DFT results

| crystal | functional | remark | ΔG (500 K, 1 bar) [kJ/mol] | ΔG (700 K, 1 bar) [kJ/mol] |
|---|---|---|---|---|
| gas-phase reaction Cr(PF3)5 → Cr(PF3)4 + PF3 | ωB97M-V//PBE0-D3(BJ) | this method missed its lab check | 65 | 28 |
| gas-phase reaction NbF5(NH3) → NbF5 + NH3 | ωB97M-V//PBE0-D3(BJ) | not checked against measurements | 48 | 21 |